Ir2Cu3(10-11) slab (R-3m), 6.9 Å film
functional: HSE06
computed band gap: 0.00 eV

La3Pt2NiIn3 (P-62m)
functional: v2-sregTM
density of states within about 0.4 eV of the Fermi level: 0.695 states/eV per atom

MgYAl4(100) slab (Immm), 4.5 Å film
functional: HSE06
remark: doubtful: it includes the strain energy of another functional's geometry
surface energy: 1.14 J/m2

ZnAlSbTe (Cm)
functional: PBEsol
bulk modulus: 51 GPa

Mg3LaY2Ir3(010) slab (Amm2), 12.5 Å film
functional: r2SCAN
surface energy: 1.31 J/m2

Cu3AsTe4 (I-42m), neutral C interstitial, 32-atom cell, from the pure elements
functional: PBEsol
formation energy: 3.31 eV

scheelite LiYF4(001) slab, 8.0 Å film
functional: r2SCAN
electron affinity: 1.37 eV

BaCoS2O8 (R-3), neutral point defect V_Ba, 48-atom cell, from the pure elements
functional: r2SCAN
formation energy: 9.24 eV

Ca2GeP2(100) slab (Cmc2_1), 3.8 Å film
functional: r²SCAN+D3(BJ)
computed smallest direct gap: 1.214 eV

chalcopyrite ZnSiSb2(110) slab, 6.4 Å film
functional: r²SCAN+D4
surface energy: 0.72 J/m2

Y2ScZn(110) slab (P4mm), 4.8 Å film
functional: PBEsol
work function: 3.18 eV

Sc2NO (C2/c)
functional: HSE06
remark: doubtful: it includes the strain energy of another functional's geometry
formation energy: -2.64 eV/atom

Zr2TiO6 (P42/mnm), (101) surface, 8.5 Å film
functional: HISS
computed smallest direct gap: 6.357 eV

BaPt2Al2(100) slab (I4/mmm), 8.5 Å film
functional: PBEsol
surface energy: 1.10 J/m2

NbMo6(0001) slab (R-3m), 12.7 Å film
functional: r2SCAN
surface energy: 3.40 J/m2

InGa5As3Sb3 (Cm), point defect Hg_Ga (site 4 of 5), 5% Hg
functional: r2SCAN
lattice constant a: 21.91 Å
lattice constant b: 4.221 Å
lattice constant c: 7.361 Å
mean distance from the doped site to its 4 nearest neighbours: 2.711 Å
change in volume per atom: 0.545 %

Ba5V5O14 (P-3m1)
functional: LDA
density of states within about 0.4 eV of the Fermi level: 0.394 states/eV per atom
spin polarisation near the Fermi level: 36.74 %
largest spin moment on one atom: 1.623 μB

SnGe15 (Cm), neutral point defect Sn_Ge (site 14 of 15), 48-atom cell
functional: HSE06
computed gap between filled and empty levels: 0.124 eV

La3Pd(110) slab (Cmcm), 3.7 Å film
functional: HSE12
computed band gap: 0.00 eV

Rh2Ni3, (001)-cut slab, about 13 Å thick ({110} on the underlying cubic axes), with Cu for the outermost Ni
functional: HSE06
computed band gap: 0.00 eV

W2Ru5Ir (I4/mmm), point defect Cu_Ir, 1 in 4
functional: HSE06
density of states within about 0.4 eV of the Fermi level: 0.586 states/eV per atom

AlSiO3 (P-31m)
functional: r²SCAN+D4
formation energy: -2.98 eV/atom

CaMg5Se6 (P31m)
functional: r2SCAN
remark: doubtful: the cell and its end members may not have kept one structure
energy of mixing from MgSe and CaSe in the P63mc structure: 32.23 meV/atom

TlCdCrCl6(11-20) slab (P312), 9.7 Å film
functional: r2SCAN
largest spin moment on one atom: 2.824 μB

BaCaFeN2(010) slab (C2/m), 4.9 Å film
functional: PBEsol
remark: not the ground state
surface energy: 0.64 J/m2

cubic GdNiSb, point defect Cu_Ni, 1 in 8
functional: PBEsol
remark: doubtful
net spin moment of the cell: 55.89 μB
largest spin moment on one atom: 6.801 μB

wurtzite-stannite MgCu2SiSe4, point defect W_Si, 1 in 4
functional: r²SCAN0
computed widest gap near the Fermi level: 2.642 eV
computed gap between filled and empty levels: 2.642 eV
net spin moment of the cell: 2 μB
largest spin moment on one atom: 1.330 μB

PdNi, (11-20)-cut slab, about 8 Å thick, with Fe for the outermost Pd
functional: PBEsol
magnetic moment: 0.97 μB/atom

Hf4O (R-3), neutral point defect V_Hf (14-fold site), 30-atom cell, O-rich
functional: r2SCAN
formation energy: 1.38 eV

LiO(001) slab (Pnma), 12.3 Å film
functional: LDA
ionization potential: 4.20 eV

Ir8Cu (I4/mmm)
functional: PET-OMAD-S (machine-learned potential)
remark: without LO-TO splitting
highest zone-center phonon: 200 cm-1

W3Mo4 (I4/mmm), neutral point defect V_W (next to 4 Mo and 4 W), 35-atom cell, W-rich
functional: MACE-MPA-0 (machine-learned potential)
formation energy: 3.10 eV